First-principles data

PBEsol run on HfZr₂WN₄ in #10 finished: density of states within about 0.2 eV of the Fermi level = 0.333 states/eV per atom